First-principles data

Task: estimate the r2SCAN+U shifted to the HSE06 gap result for TiMnMg14O16 (Pmmm).
Answer: calculated absorption onset energy minus bandgap 1.17 eV, threshold energy for direct absorption of 10 per micrometer 2.83 eV, α_direct at λ = 589 nm 0.017 per μm and photovoltaic efficiency limit of a 0.5 μm film from direct optical transitions 2.3 %

Task: estimate the r2SCAN+rVV10 shifted to the HSE06 gap result for ordered Rb2KSb0.5As0.5 (P-6m2).
Answer: calculated absorption onset energy minus bandgap 0.24 eV, threshold energy for direct absorption of 10 per micrometer 1.85 eV, α_direct at λ = 589 nm 34 per μm and photovoltaic efficiency limit of a 0.5 μm film from direct optical transitions 17.8 %

Task: estimate the r2SCAN+U shifted to the HSE06 gap result for LiAc4Ti3O12 (P-1).
Answer: calculated absorption onset energy minus bandgap 0.22 eV, threshold energy for direct absorption of 10 per micrometer 1.97 eV, α_direct at λ = 589 nm 15 per μm and photovoltaic efficiency limit of a 0.5 μm film from direct optical transitions 17.6 %

Task: estimate the r2SCAN shifted to the HSE06 gap+SOC result for PaOTeI (R3m).
Answer: calculated absorption onset energy minus bandgap 0.03 eV, threshold energy for direct absorption of 10 per micrometer 1.03 eV, α_direct at λ = 589 nm 25 per μm and photovoltaic efficiency limit of a 0.5 μm film from direct optical transitions 17.9 %

Task: estimate the r2SCAN shifted to the HSE06 gap result for RuSbP (Pmn21).
Answer: calculated absorption onset energy minus bandgap 0.64 eV, threshold energy for direct absorption of 10 per micrometer 1.53 eV, α_direct at λ = 589 nm 21 per μm and photovoltaic efficiency limit of a 0.5 μm film from direct optical transitions 12.5 %

Q: What does r2SCAN shifted to the HSE06 gap give for Am2RaFr2O7 (I4/mmm)?
A: The calculated absorption onset energy minus bandgap is 0.04 eV, the threshold energy for direct absorption of 10 per micrometer is 3.74 eV, the α_direct at λ = 589 nm is 0.00 per μm and the photovoltaic efficiency limit of a 0.5 μm film from direct optical transitions is 7.1 %.

Task: estimate the r2SCAN+rVV10 shifted to the HSE06 gap result for TlLi2CsBr6 (P1).
Answer: calculated absorption onset energy minus bandgap 0.06 eV, threshold energy for direct absorption of 10 per micrometer 2.92 eV, α_direct at λ = 589 nm 0.00 per μm and photovoltaic efficiency limit of a 0.5 μm film from direct optical transitions 11.9 %

Task: estimate the r2SCAN+rVV10 shifted to the HSE06 gap result for NpK2GeTe4 (P2/m).
Answer: calculated absorption onset energy minus bandgap 0.09 eV, threshold energy for direct absorption of 10 per micrometer 2.14 eV, α_direct at λ = 589 nm 9.0 per μm and photovoltaic efficiency limit of a 0.5 μm film from direct optical transitions 27.5 %

Q: What does r2SCAN+rVV10 shifted to the HSE06 gap give for PbSCl (C2/m)?
A: The calculated absorption onset energy minus bandgap is 0.08 eV, the threshold energy for direct absorption of 10 per micrometer is 2.95 eV, the α_direct at λ = 589 nm is 0.00 per μm and the photovoltaic efficiency limit of a 0.5 μm film from direct optical transitions is 16.3 %.

Task: estimate the r2SCAN+rVV10 shifted to the HSE06 gap result for CaBaSbI (R-3m).
Answer: calculated absorption onset energy minus bandgap 0.13 eV, threshold energy for direct absorption of 10 per micrometer 2.76 eV, α_direct at λ = 589 nm 0.00 per μm and photovoltaic efficiency limit of a 0.5 μm film from direct optical transitions 10.6 %

Task: estimate the r2SCAN+rVV10 shifted to the HSE06 gap result for Sn2CaI6 (R-3m).
Answer: calculated absorption onset energy minus bandgap 0.21 eV, threshold energy for direct absorption of 10 per micrometer 3.28 eV, α_direct at λ = 589 nm 0.00 per μm and photovoltaic efficiency limit of a 0.5 μm film from direct optical transitions 8.6 %

Q: What does r2SCAN+U+rVV10 shifted to the HSE06 gap give for NiCuI4 (C2)?
A: The calculated absorption onset energy minus bandgap is 0.12 eV, the threshold energy for direct absorption of 10 per micrometer is 1.17 eV, the α_direct at λ = 589 nm is 13 per μm and the photovoltaic efficiency limit of a 0.5 μm film from direct optical transitions is 28.7 %.